Mo4Te3 (space group P2_1/m, No. 11); r2SCAN+rVV10; density 7.29 g/cm³; energy above competing phases 64 meV/atom; cohesive energy 4.66 eV/atom; states at Fermi level 0.41 per eV per atom
La2Sc4O9 (space group C2/m, No. 12); DFT-r2SCAN; density 5.15 g/cm³; energy above competing phases 149 meV/atom; cohesive energy 6.98 eV/atom
zinc-blende SnSi; DFT-r2SCAN; density 4.48 g/cm³; cohesive energy 3.81 eV/atom
LiInPo2 (space group P-4m2, No. 115); DFT-r2SCAN; density 6.21 g/cm³; energy above competing phases 11 meV/atom; cohesive energy 2.65 eV/atom
Hf2TiN4 (space group R-3m, No. 166); DFT-r2SCAN; density 9.59 g/cm³; energy above competing phases 233 meV/atom; cohesive energy 6.81 eV/atom
MoSn3As6 (space group P2_1, No. 4); r2SCAN+rVV10; density 6.21 g/cm³; energy above competing phases 69 meV/atom; cohesive energy 3.56 eV/atom; states at Fermi level 0.10 per eV per atom
ScAlZrSe5 (space group Pm, No. 6); r2SCAN+rVV10; density 4.48 g/cm³; energy above competing phases 18 meV/atom; cohesive energy 4.93 eV/atom
SrMn3O4 (space group Cm, No. 8); r2SCAN+U; density 4.78 g/cm³; energy above competing phases 55 meV/atom
Sn4C (space group Cmcm, No. 63); DFT-r2SCAN; density 5.09 g/cm³; energy above competing phases 67 meV/atom; cohesive energy 4.06 eV/atom; states at Fermi level 0.08 per eV per atom
Fe4SnSe3S2 (space group Cmcm, No. 63); r2SCAN+rVV10; density 5.06 g/cm³; energy above competing phases 33 meV/atom; cohesive energy 4.17 eV/atom; states at Fermi level 0.06 per eV per atom
BaTiO (space group P2, No. 3); DFT-r2SCAN; density 3.68 g/cm³; cohesive energy 5.05 eV/atom; states at Fermi level 0.55 per eV per atom
PdInF5 (space group C2, No. 5); DFT-r2SCAN; density 5.28 g/cm³; energy above competing phases 15 meV/atom; cohesive energy 3.75 eV/atom
FeAlSb (space group P3m1); r2SCAN+rVV10; density 5.45 g/cm³; energy above competing phases 58 meV/atom; cohesive energy 3.95 eV/atom; states at Fermi level 0.25 per eV per atom
Co3Ag3Sb4 (space group I-43d); r2SCAN+rVV10; density 8.59 g/cm³; energy above competing phases 337 meV/atom; cohesive energy 3.31 eV/atom; states at Fermi level 0.73 per eV per atom
NiHf2O5 (space group Cc, No. 9); r2SCAN+U; density 8.82 g/cm³
ZrTiWMn3 (space group P6_3mc, No. 186); DFT-r2SCAN; density 8.66 g/cm³; cohesive energy 4.74 eV/atom; states at Fermi level 0.943 per eV per atom
SrFeSi (space group P-6m2, No. 187); DFT-r2SCAN; density 4.00 g/cm³; energy above competing phases 224 meV/atom; cohesive energy 3.86 eV/atom
NbVO4F2 (space group P3, No. 143); r2SCAN+rVV10; density 4.11 g/cm³; energy above competing phases 36 meV/atom; cohesive energy 5.98 eV/atom
Nb3N4 (space group I4/mmm, No. 139); DFT-r2SCAN; density 7.06 g/cm³; energy above competing phases 63 meV/atom; cohesive energy 6.65 eV/atom; states at Fermi level 0.23 per eV per atom
Ca2Bi2(PO4)3Cl (space group P1, No. 1); DFT-r2SCAN; density 4.68 g/cm³; energy above competing phases 30 meV/atom; cohesive energy 5.18 eV/atom
CuIn3Sb2Te2 (space group P-4m2); r2SCAN+rVV10; density 5.84 g/cm³; energy above competing phases 13 meV/atom; cohesive energy 3.09 eV/atom
MgRu2O5 (space group C2/m, No. 12); DFT-r2SCAN; density 6.07 g/cm³; energy above competing phases 51 meV/atom; cohesive energy 5.15 eV/atom; states at Fermi level 0.30 per eV per atom
ScOs2As (space group Fm-3m); r2SCAN+rVV10; density 14.08 g/cm³; energy above competing phases 711 meV/atom; cohesive energy 6.21 eV/atom; states at Fermi level 0.11 per eV per atom
Ti5Ge (space group C2/m), no spin; DFT-r2SCAN; density 5.12 g/cm³; cohesive energy 4.82 eV/atom; states at Fermi level 0.95 per eV per atom
MnCo3Ni4B4 (space group P-3m1); DFT-r2SCAN; density 7.56 g/cm³; energy above competing phases 287 meV/atom; cohesive energy 5.07 eV/atom; states at Fermi level 0.52 per eV per atom
In2CrTe6 (space group P1, No. 1); r2SCAN+rVV10; density 5.87 g/cm³; energy above competing phases 63 meV/atom; cohesive energy 2.98 eV/atom
Te2S (space group P3_1, No. 144); r2SCAN+rVV10; density 5.03 g/cm³; energy above competing phases 57 meV/atom; cohesive energy 2.64 eV/atom; states at Fermi level 0.01 per eV per atom
Ga2SbAs3 (space group P3m1, No. 156); r2SCAN+rVV10; density 5.71 g/cm³; energy above competing phases 35 meV/atom; cohesive energy 3.27 eV/atom; states at Fermi level 0.14 per eV per atom
TiTaF7 (space group Fmmm, No. 69); r2SCAN+U+rVV10; density 4.28 g/cm³
Sr2InAlO5 (space group I4/mmm, No. 139); DFT-r2SCAN; density 4.94 g/cm³; energy above competing phases 107 meV/atom; cohesive energy 5.37 eV/atom
GeIrF8 (space group C2/c, No. 15); DFT-r2SCAN; density 5.52 g/cm³; energy above competing phases 6 meV/atom; cohesive energy 3.85 eV/atom
TiSbTe4 (space group C2/m, No. 12); r2SCAN+rVV10; density 5.95 g/cm³; energy above competing phases 62 meV/atom; cohesive energy 3.36 eV/atom; states at Fermi level 0.14 per eV per atom